Computed values

## solid Fe(C8H10O4)(CO)3 (C8H10O4 has SMILES C=C(C(=C)C(=O)OC)C(=O)OC), molecular solid, P21/c, 4 f.u. per primitive cell
rev-vdW-DF2 results
Fe-C bond length (avg.): 1.950 angstrom
min. intermol. O-H dist.: 2.18 angstrom
min. intermol. H-H dist.: 2.24 angstrom
min. intermol. O-C dist.: 3.18 angstrom
min. intermol. Fe-O dist.: 4.10 angstrom